[CoCl3(OH)(H2O)2]⁻(aq) (S = 0 state in an octahedral environment) was studied in ωB97M-V/SMD//B3LYP-D4 with no outer waters (remark: a closed shell was kept, though an open one is lower), where its lowest Co–Cl Wiberg bond index equals 0.37, its largest WBI among the Co–Cl bonds equals 0.52, its Wiberg index for the cobalt–hydroxide bond equals 0.51, its smallest Wiberg bond order among the Co–OH2 bonds equals 0.25 and its largest Co–O(water) Wiberg bond index equals 0.26.